DFT results

With PET-OMat-S (machine-learned potential), we obtain for PbSnSSe (Pmm2) an energy of formation of -0.5 eV/atom.